Simulation summary

crystal & case & theory & remark & quadrupole coupling C_Q of ¹⁷O [MHz] \\
\hline
amorphous InGaZnO$_{4}$ cooled from the melt at 3 K/ps & O atom (bonded to 1 In, 2 Ga and 1 Zn at 1.90 to 2.18 Å), defect-free, melt-quenched sample 1 & LAK on r2SCAN geometries & such values missed their lab check; a learned potential made the glass & -2.40 \\